First-principles data

[RPBE] ZrN (zirconium mononitride) (Fm-3m), in shear on (111) along [-1-12], other stresses relaxed: true stress in shear at 1.4% strain = 2.15 GPa, true stress in shear at 3.5% strain = 5.31 GPa, true stress in shear at 7% strain = 10.6 GPa, true stress in shear at 10.5% strain = 15.4 GPa, true stress in shear at 14% strain = 19.2 GPa, true stress in shear at 17.5% strain = 21.8 GPa
[PBEsol] CuAl2 (copper dialuminide) (I4/mcm), C16 structure, in shear on (011) along [11-1], other stresses relaxed: true stress in shear at 21% strain = 8.35 GPa, true stress in shear at 22.8% strain = 8.47 GPa, true stress in shear at 24.5% strain = 8.36 GPa, true stress in shear at 25.4% strain = 8.12 GPa, true stress in shear at 26.2% strain = 7.81 GPa, true stress in shear at 28% strain = 6.97 GPa
[PBEsol] InP (F-43m), ordered alloy with Sb on 1 of 8 P sites, neutral In8P7Sb cell of symmetry F-43m, in shear on (111) along [11-2], other stresses relaxed: true stress in shear at 21% strain = 3.17 GPa, true stress in shear at 24.5% strain = 3.31 GPa, true stress in shear at 26.2% strain = 3.28 GPa, true stress in shear at 28% strain = 3.11 GPa
[PBEsol] BaTiO3 (BTO) (P4mm), tetragonal perovskite structure, in shear on (010) along [101], other stresses relaxed (remark: in r2SCAN the structure is unstable, or nearly so, even before it's strained; the structure may change to another form before the highest stress): true stress in shear at 1.92% strain = 1.72 GPa, true stress in shear at 2.4% strain = 2.28 GPa, true stress in shear at 3.5% strain = 3.38 GPa, true stress in shear at 7% strain = 6.67 GPa, true stress in shear at 10.5% strain = 9.19 GPa, true stress in shear at 14% strain = 10.5 GPa
[RPBE] InAs (indium(III) arsenide) (F-43m), in shear on (111) along [11-2], other stresses relaxed: true stress in shear at 21% strain = 2.80 GPa, true stress in shear at 24.5% strain = 3.02 GPa, true stress in shear at 28% strain = 3.20 GPa, true stress in shear at 31.5% strain = 3.33 GPa, true stress in shear at 35% strain = 3.40 GPa, true stress in shear at 38.5% strain = 3.39 GPa
[r2SCAN] GaP (gallium(III) phosphide) (F-43m), in shear on (111) along [11-2], other stresses relaxed: true stress in shear at 42% strain = 8.34 GPa, true stress in shear at 45.5% strain = 8.26 GPa, true stress in shear at 49% strain = 8.20 GPa, true stress in shear at 52.5% strain = 7.90 GPa
[PBEsol] Ru (ruthenium metal) (Fm-3m), in shear on (111) along [1-10], other stresses relaxed (remark: past the first instability in r2SCAN): true stress in shear at 10.5% strain = 17.1 GPa, true stress in shear at 14% strain = 22.0 GPa, true stress in shear at 17.5% strain = 25.6 GPa, true stress in shear at 21% strain = 27.4 GPa, true stress in shear at 24.5% strain = 26.4 GPa
[r2SCAN] NbN (niobium mononitride) (Fm-3m), under a constant hydrostatic pressure of 4 GPa, in shear on (110) along [1-10], other stresses relaxed, stress and strain counted from the hydrostatic state (remark: in r2SCAN the structure is unstable, or nearly so, even before it's strained): true stress in shear at 1.4% strain = 4.08 GPa, true stress in shear at 3.5% strain = 9.60 GPa, true stress in shear at 7% strain = 17.8 GPa, true stress in shear at 10.5% strain = 24.0 GPa, true stress in shear at 14% strain = 27.2 GPa, true stress in shear at 17.5% strain = 27.9 GPa
[r2SCAN+rVV10] C (carbon) (P63/mmc), graphitic structure, in shear on (10-10) along [-12-10], other stresses relaxed (remark: past the first instability in r2SCAN+rVV10): true stress in shear at 35% strain = 111.4 GPa, true stress in shear at 38.5% strain = 109.7 GPa
[r2SCAN] GeTe (germanium monotelluride) (R3m), polar rhombohedral structure, in shear on (10-11) along [-12-10], other stresses relaxed: true stress in shear at 5.7% strain = 2.04 GPa
[r2SCAN] Ge (Fd-3m), ordered alloy with Sn on 1 of 16 Ge sites, neutral Ge15Sn cell of symmetry F-43m, in shear on (111) along [11-2], other stresses relaxed: true stress in shear at 21% strain = 5.50 GPa, true stress in shear at 24.5% strain = 5.59 GPa, true stress in shear at 28% strain = 5.64 GPa, true stress in shear at 31.5% strain = 5.64 GPa, true stress in shear at 35% strain = 5.57 GPa, true stress in shear at 38.5% strain = 5.35 GPa
[RPBE] WC (tungsten carbide) (P-6m2), WC-type structure, under a constant hydrostatic tension of 2 GPa, in shear on (0001) along [1-100], other stresses relaxed, stress and strain counted from the hydrostatic state: true stress in shear at 15.3% strain = 32.3 GPa, true stress in shear at 17.5% strain = 31.2 GPa
[RPBE] Mo2C (dimolybdenum carbide) (Pbcn), ζ-Fe2N-type structure, axes a < c < b, in shear on (010) along [100], other stresses relaxed (remark: past the first instability in r2SCAN): true stress in shear at 17.5% strain = 23.5 GPa, true stress in shear at 21% strain = 24.6 GPa, true stress in shear at 24.5% strain = 25.1 GPa, true stress in shear at 28% strain = 24.1 GPa
[r2SCAN] Ag (Fm-3m), in shear on (111) along [-1-12], other stresses relaxed (remark: past the first instability in r2SCAN): true stress in shear at 14% strain = 3.51 GPa, true stress in shear at 17.5% strain = 4.11 GPa, true stress in shear at 21% strain = 4.51 GPa, true stress in shear at 24.5% strain = 4.59 GPa, true stress in shear at 28% strain = 4.49 GPa, true stress in shear at 31.5% strain = 4.22 GPa
[RPBE] Si (silicon) (Fd-3m), ordered Te-for-Si substitution (1 per 16 Si sites), neutral Si15Te cell of symmetry R3m, in shear on (111) along [11-2], other stresses relaxed (remark: the structure may change to another form before the highest stress; the cell distorts with no load, and only one orientation of that was followed; a metastable form, as the cell has a lower one with no load): true stress in shear at 11.4% strain = 2.49 GPa, true stress in shear at 14.9% strain = 3.10 GPa, true stress in shear at 18.4% strain = 3.64 GPa, true stress in shear at 21.9% strain = 4.18 GPa, true stress in shear at 25.4% strain = 4.81 GPa, true stress in shear at 28.9% strain = 5.41 GPa
[PBEsol] ZrAl3 (zirconium trialuminide) (I4/mmm), D023 structure, in shear on (001) along [110], other stresses relaxed: true stress in shear at 19% strain = 12.7 GPa, true stress in shear at 21% strain = 12.4 GPa, true stress in shear at 24.5% strain = 11.2 GPa
[r2SCAN] Ni3Al (trinickel aluminide) (Pm-3m), L12 structure, in shear on (111) along [1-10], other stresses relaxed: true stress in shear at 15.8% strain = 6.72 GPa, true stress in shear at 17.5% strain = 6.30 GPa
[RPBE] Pd2Al3 (P-3m1), D513 structure, in shear on (10-11) along [-12-10], other stresses relaxed (remark: the indices depend on the axes' setting, which may be turned 180° about c from the usual one; past the first instability in r2SCAN): true stress in shear at 24.5% strain = 11.1 GPa, true stress in shear at 28% strain = 10.8 GPa
[RPBE] RuSi (ruthenium monosilicide) (Pm-3m), under a constant hydrostatic pressure of 4 GPa, in shear on (110) along [001], other stresses relaxed, stress and strain counted from the hydrostatic state (remark: past the first instability in r2SCAN): true stress in shear at 14% strain = 11.7 GPa, true stress in shear at 17.5% strain = 13.7 GPa, true stress in shear at 21% strain = 15.0 GPa, true stress in shear at 24.5% strain = 15.6 GPa, true stress in shear at 28% strain = 15.9 GPa, true stress in shear at 31.5% strain = 15.9 GPa
[RPBE] AlN (aluminum nitride) (P63mc), ordered Bi-for-N substitution (1 per 8 N sites), wurtzite structure, neutral Al8N7Bi cell of symmetry P3m1, in shear on (10-10) along [-12-10], other stresses relaxed: true stress in shear at 14.9% strain = 7.56 GPa, true stress in shear at 15.8% strain = 7.55 GPa
[PBEsol] PtAl2 (platinum dialuminide) (Fm-3m), fluorite-type structure, under a constant hydrostatic pressure of 4 GPa, in shear on (001) along [110], other stresses relaxed, stress and strain counted from the hydrostatic state: true stress in shear at 1.4% strain = 0.68 GPa, true stress in shear at 3.5% strain = 1.59 GPa, true stress in shear at 7% strain = 3.21 GPa
[r2SCAN] W (tungsten) (Pm-3n), A15 structure, in shear on (001) along [010], other stresses relaxed: true stress in shear at 1.4% strain = 1.51 GPa, true stress in shear at 3.5% strain = 3.77 GPa, true stress in shear at 7% strain = 7.48 GPa, true stress in shear at 10.5% strain = 11.3 GPa, true stress in shear at 14% strain = 15.1 GPa, true stress in shear at 17.5% strain = 18.5 GPa
[RPBE] In2O3 (Ia-3), bixbyite-type structure, in shear on (011) along [11-1], other stresses relaxed: true stress in shear at 21% strain = 9.63 GPa, true stress in shear at 22.8% strain = 9.77 GPa, true stress in shear at 23.6% strain = 9.77 GPa, true stress in shear at 24.5% strain = 9.08 GPa
[r2SCAN] W5Si3 (pentatungsten trisilicide) (I4/mcm), W5Si3-type structure, in shear on (010) along [001], other stresses relaxed: true stress in shear at 1.4% strain = 1.60 GPa, true stress in shear at 3.5% strain = 4.02 GPa, true stress in shear at 7% strain = 7.96 GPa, true stress in shear at 10.5% strain = 11.6 GPa, true stress in shear at 14% strain = 14.7 GPa, true stress in shear at 17.5% strain = 17.0 GPa
[PBEsol] ZnTe (zinc telluride) (F-43m), in shear on (111) along [1-10], other stresses relaxed: true stress in shear at 42% strain = 3.43 GPa
[r2SCAN] CdSe (P63mc), wurtzite structure, in shear on (10-10) along [-12-10], other stresses relaxed: true stress in shear at 1.4% strain = 0.20 GPa, true stress in shear at 3.5% strain = 0.50 GPa, true stress in shear at 7% strain = 0.96 GPa, true stress in shear at 10.5% strain = 1.36 GPa, true stress in shear at 14% strain = 1.69 GPa, true stress in shear at 17.5% strain = 1.94 GPa
[PBEsol] VN (Fm-3m), in shear on (001) along [110], other stresses relaxed (remark: in r2SCAN the structure is unstable, or nearly so, even before it's strained): true stress in shear at 40.2% strain = 34.2 GPa, true stress in shear at 42% strain = 32.9 GPa
[PBEsol] KTaO3 (KTO) (Pm-3m), cubic perovskite structure, in shear on (001) along [110], other stresses relaxed: true stress in shear at 1.4% strain = 1.39 GPa, true stress in shear at 3.5% strain = 3.48 GPa
[RPBE] RuO2 (ruthenium(IV) oxide) (P42/mnm), rutile-type structure, in shear on (001) along [010], other stresses relaxed: true stress in shear at 36.8% strain = 32.6 GPa, true stress in shear at 37.6% strain = 32.1 GPa, true stress in shear at 38.5% strain = 29.7 GPa
[r2SCAN] Be (beryllium) (P63/mmc), in shear on (0001) along [1-100], other stresses relaxed: true stress in shear at 1.4% strain = 2.45 GPa, true stress in shear at 3.5% strain = 6.03 GPa, true stress in shear at 7% strain = 11.5 GPa, true stress in shear at 10.5% strain = 15.9 GPa, true stress in shear at 12.2% strain = 17.0 GPa, true stress in shear at 14% strain = 17.4 GPa
[PBEsol] Co (cobalt) (P63/mmc), in shear on (11-20) along [0001], other stresses relaxed: true stress in shear at 1.4% strain = 1.58 GPa, true stress in shear at 3.5% strain = 3.90 GPa, true stress in shear at 7% strain = 7.37 GPa, true stress in shear at 10.5% strain = 10.0 GPa
[PBEsol] CuI (F-43m), in shear on (111) along [1-10], other stresses relaxed: true stress in shear at 1.4% strain = 0.17 GPa, true stress in shear at 3.5% strain = 0.42 GPa, true stress in shear at 7% strain = 0.84 GPa, true stress in shear at 10.5% strain = 1.23 GPa, true stress in shear at 14% strain = 1.59 GPa, true stress in shear at 17.5% strain = 1.91 GPa